First-principles data

[HSE] Li3NpO5 (C2/m): calculated smallest direct band-gap energy Eg,dir = 2.89 eV
[our DFT code (PBEsol)] HfO2: polar orthorhombic HfO2 with 1 O, 1 Si, 1 Y and 1 H added, and 2 Hf removed, in charge state −2, structure ce235e: net change in energy since the start = -0.51 eV
[r2SCAN+rVV10] ThTiSb (I4/mmm): heat of formation = -0.7 eV atom⁻¹
[VASP (PBEsol)] AlAs, doped with 10^19.12 cm⁻³ Be and 10^19.1 cm⁻³ Te, grown at 900 °C with anion share 0.1: common logarithm of the number of holes per cubic centimeter = 17.58, log₁₀ solid solubility (cm⁻³) = 19.38, thermodynamic supersaturation = -0.172 eV
[r2SCAN+rVV10, averaged at 300 K] Be3Ga7AlI16 (P1): average hole effective mass = 1.60 m0
[r2SCAN+rVV10] anti-K2NiF4-type Ca4Bi2O: net spin moment = 0.0 μB per atom
[the study of a defect in DD-RSH-CAM (on r2SCAN's structures)] Y2O2Se (P-3m1), O vacancy: anion-vacancy donor transition level below EC calculated with DD-RSH-CAM = 1.44 eV, DD-RSH-CAM energy separation between the deepest defect level and the nearer of the VBM and CBM = 1.56 eV
[NEVPT2] Li3Sc(BO3)2 (P21/c): Cr³⁺ ⁴T2 band energy = 1.97 eV, Cr³⁺ ⁴T1(F) band energy = 2.97 eV
[LDA] Pt3P2 (Ibam), compare: mixture: calculated Kohn–Sham gap in the local-density approximation (LDA) = 0.00 eV
[HSE] LuSF (R-3m): net spin moment = 0.0 μB per atom
[VASP (PBEsol with hybrid band edges)] GaP:Mg (N_Mg = 10^19.1 cm⁻³, T_growth = 475 °C, anion share = 0.7): common logarithm of the number of holes per cubic centimeter = 16.50, acceptor energy level = 0.0392 eV, log10(compensating charge concentration [cm^-3]) = 18.62, thermodynamic supersaturation = 0.527 eV
[GGA-PBEsol] isolated Sb atom in bulk Cu subjected to +0.4 GPa at 345 °C (remark: positive pressure is hydrostatic tension): exchange barrier = 0.454 eV
[r²SCAN] MgCoGa2(011) (Pnma), spin-restricted: electron work function = 3.8 eV
[r²SCAN] 3R-copper indium oxide: calculated band gap = 0.7 eV
[our DFT code (PBE)] Ru (10-12) twin with two B: grain boundary energy (GBE) = -0.265 J/m^2, embrittling potency of the solute = 0.727 eV per solute, GB expansion δz = 0.395 Å
[r²SCAN] BaZn2O3 (Pna21): V/N = 15 Å³ per atom
[VASP (PBEsol with hybrid band edges)] Si with 20% Ge, doped with 10^18.8 cm⁻³ Ga, grown at 600 °C (remark: an upper limit): log10(compensating charge concentration [cm^-3]) = 12
[our DFT code (r2SCAN)] InAs–GaAs mixed crystal with 47% GaAs and Be impurities at a density of 10^19.3 cm⁻³ (growth conditions: 480 °C, anion share 0.4): common logarithm of the number of holes per cubic centimeter = 19.30, acceptor energy level = 0.0173 eV, log10(compensating charge concentration [cm^-3]) = 12.95, thermodynamic supersaturation = -0.0288 eV
[r²SCAN] SrMgSi (Pnma): V/N = 25 Å³ per atom
[r²SCAN] Ac2BiAs (P4/mmm): theoretical density = 8.19 g/cc, energy of cohesion = 4.52 eV atom⁻¹
[r2SCAN energies of spin-polarised determinants] NV⁻ in strained 3C-SiC (back-site Sn, ε = (+2, +0.6, 0)%): energy of the spin-zero state above the triplet = 0.15 eV
[r2SCAN+rVV10] PtIrCl8(001) (C222), alternative termination: surface energy per unit area = 0.4 J/m^2
[r²SCAN] ilmenite NaBiO3 (R-3): net spin moment = 0.0 μB per atom
[r2SCAN+rVV10] La2Rh3Ga(10-14) (R-3m): surface energy per unit area = 1.6 J/m^2